DD-RSH-CAM predicts that a substitutional Er impurity at the In site in InAl3As4 (No. 215) (ordered alloy) has an only stable charge of 0.00 e. rev-vdW-DF2 gives adsorbed Si₂Cl₆ on the silicon-terminated (101̄2) surface of TaSi₂ already bearing 2.6 N(CH₃)₂ per square nanometer (simulation cell of 1.53 nm² in the surface plane) (remark: this method missed its lab check on clean surfaces) an adsorption energy (negative if bound) of -0.69 eV and a change in adsorption energy from the clean surface (positive if weaker) of -0.17 eV. r2SCAN with a full core hole predicts that an O atom (neighbours Ga at 1.83 Å (which has 4 O), Ga at 1.89 Å (4 O), In at 2.20 Å (6 O)) in low-density amorphous InGaZnO₄ (5.53 g/cm³) (no defects, quench #5, broadening = 1 eV, energy calibrated to expt. ZnO peak) (remark: such values missed their lab check; a learned potential made the glass) has an onset of the O K-edge absorption (where the cross-section reaches 0.25 Mb) of 532.49 eV, a centroid of the O K-edge absorption (over 528 to 548 eV) of 538.42 eV, a peak energy of the O K-edge absorption (1st of 2 peaks) of 534.4 eV and a peak energy of the O K-edge absorption (2nd of 2 peaks) of 536.6 eV. r2SCAN meta-GGA gives an O atom (bonded to 1 In and 2 Ga; 2.55 Å from the defect) at an O vacancy (charge +2; the missing O was bonded to 3 Ga; nearest metals Ga at 1.9 Å, Ga at 2.2 Å, Ga at 2.8 Å, Ga at 3.0 Å and Ga at 3.3 Å) in amorphous In-Ga mixed oxide with a molar In-to-Ga ratio of 1:5 (remark: not checked against measurements; a learned potential made the glass; includes a lasting rearrangement of the glass; without the cell's charged background, about 0.2 eV higher per unit of positive charge; with the core hole its sign may differ) an initial-state O 1s binding-energy shift (relative to its element's mean in the defect-free film) of -0.76 eV and an initial-state O 1s binding-energy shift (relative to the same atom without the defect) of -0.34 eV. PBEsol on r2SCAN+rVV10 geometries predicts that a substrate-free Hf₀.₅Zr₀.₅O₂ film with a thickness of 6 cation layers, cut parallel to the (001) plane of the polar Pca21 crystal (polar axis c, Hf and Zr in alternate planes, with 1 × (O²⁻ added on the positive face and O²⁻ taken off on the negative face) per 26 Å² cell, faces named by its polarization as cut) (remark: not checked against measurements; the film left that phase as it relaxed, and what it became depends on the search; rough, as the bare film leaves this phase) has an energy change from the bare film (per pair of charges put on the faces, negative if favorable) of 0.000 eV. r2SCAN molecular dynamics gives one impact of a neutral 5 eV H atom on adsorbate-free TiN(100) (θ = 0°, aim point 0.1 Å from the topmost Ti, impact parameter 0.10 Å to an Ti at depth 0.2 Å and 0.10 Å to an N at depth 2.2 Å, T = 0 K, depth positive below the host's top atom, negative above) (remark: one trajectory, not a mean; leaves out the loss to the electrons, which may be larger) a kinetic energy of the slab (at 0.3 fs) of 0.00 eV, a kinetic energy of the slab (at 2.1 fs) of 0.01 eV, a kinetic energy of the slab (at 3.9 fs) of 0.03 eV, a kinetic energy of the slab (at 6.1 fs) of 0.06 eV, a kinetic energy of the slab (at 7.1 fs) of 0.19 eV and a kinetic energy of the slab (at 9.2 fs) of 0.28 eV. ωB97X-D3(BJ) predicts that gaseous VH(vinyl)3⁺ (triplet, rearranged, cation of: hydridotrivinylvanadium) has a shortest V-H distance of 1.979 Å and a shortest V-C distance of 1.933 Å. rev-vdW-DF2 gives the band of the W-O stretch of O bonded to Mo and W (mixed with the Mo-O stretch of O bonded to Mo and W; Mo-Cl stretch of Cl bonded to Mo; one mode per cell) at the reacting site after the step MoO2Cl2 → MoO2Cl* + Cl* on clean monoclinic WO₃(001) surface (lateral cell size 1.1 nm²) (remark: such values missed their lab check in r2SCAN+rVV10; the product may have lower forms; less sure, as it couples to atoms that were held) a harmonic wavenumber of 435 cm-1. optB88-vdW on rev-vdW-DF2 geometries predicts that an ordered monolayer of the phosphonic acid C10H6F17O3P (R-PO(OH)2 → RPO3H* + H*, R = 1H,1H,2H,2H-perfluorodecyl, H* on a surface anion) on adsorbate-free AlN(101̄0) (remark: this kind of calculation missed its lab check; at one density or more, protons moved, so the layer isn't quite the equation's product) has a packing density with the lowest energy per molecule (out of 2.16, 2.59 and 3.24) of 3.24 molecules/nm². binary-encounter-Bethe (BEB) theory on G0W0 levels//ωB97X-D3(BJ) predicts that gaseous n-C3F7I (name: heptafluoro-1-iodopropane) (remark: not checked against measurements) has an electron-impact ionization rate coefficient (Maxwellian electrons, kT = 2 eV) of 2.3e-16 m³/s, an electron-impact ionization rate coefficient (Maxwellian electrons, kT = 3 eV) of 2e-15 m³/s, an electron-impact ionization rate coefficient (Maxwellian electrons, kT = 5 eV) of 1.5e-14 m³/s and an electron-impact ionization rate coefficient (Maxwellian electrons, kT = 10 eV) of 8.8e-14 m³/s. r2SCAN+rVV10//rev-vdW-DF2 gives Ni(dmap) adsorbed on Ni/Si-terminated NiSi(111) precovered with 10.4 O per nm² (1.54 nm² cell, dmap: 1-dimethylamino-2-propoxide) (remark: the same calculation in rev-vdW-DF2 missed its lab check on clean surfaces; the surface itself rearranges; the layer rearranges into a lower form than its reference; the layer has a lower arrangement that the search missed; may include a further rebuilding of the surface) a formation energy (against Ni(s), CH4(g), H2O(g), NH3(g) and H2(g)) of 2.07 eV. harmonic transition-state theory on RPBE//rev-vdW-DF2 predicts that CH₃OH* → CH₂OH* + H* on Mo(110) precovered with 1.7 C₆H₆/nm² (simulation cell of 1.75 nm² in the surface plane) has a log10 of the forward rate constant in s⁻¹ (200 °C) of 4.3, a log10 of the forward rate constant in s⁻¹ (300 °C) of 5.7, a log10 of the forward rate constant in s⁻¹ (400 °C) of 6.6 and a log10 of the backward rate constant in s⁻¹ (300 °C, per site at unit coverages) of 2.9. r2SCAN+rVV10 gives mono-H-terminated Ge(100)-(2×1) (one H bonded to each dimer atom) following adsorption of 1.6 HF per nm² (lateral cell area of 1.28 nm²) (remark: a rebuilt layer, which a real surface needn't reach) a mean Bader charge (added F bonded to 1 Ge) of -0.74 e and a mean F-Ge bond length (added F bonded to 1 Ge) of 1.753 Å. PBEsol on rescaled r2SCAN geometries predicts that brittle cleavage parallel to the (101̄0) crystallographic plane of Ti₂AlC (P6₃/mmc, hexagonal) (MAX-phase structure, a corrugated cut whose sides interlock by 0.88 Å, with Al outermost on both sides) (remark: not checked against measurements; may be of another magnetic state; this cut was chosen for its relaxed work, and a flat one may break fewer bonds) has a rigid work of separation (both faces together, unrelaxed) of 4.66 J/m² and a peak traction (in rigid separation, estimated at r2SCAN's peak opening) of 32.1 GPa. optB88-vdW//rev-vdW-DF2 predicts that the HfSi(210) surface reaction SiF₃I* → SiF₂I* + F* (Si-terminated slab, cell edges b < c < a) (remark: not checked against measurements) has a reaction energy (each species adsorbed separately) of -1.52 eV. r2SCAN ΔSCF on HSE06 geometries predicts that a Zn atom (bonded to 4 O at 1.89 to 2.02 Å; 2.6 Å from the defect's centre; 5.6 Å into the amorphous InGa3Zn2O8 from the interface) at an O vacancy (charge +2; 6.5 Å into the amorphous InGa3Zn2O8 from the interface) in a stack of non-crystalline Al₂O₃ layer over a non-crystalline InGa₃Zn₂O₈ underlayer (remark: atoms' shifts narrowly missed their lab check; one small model of the interface; includes a wider rearrangement of the stack; atoms move off their sites) has a core-level Zn 2p binding-energy shift (relative to the mean line inside the amorphous InGa3Zn2O8 without the defect) of 1.08 eV.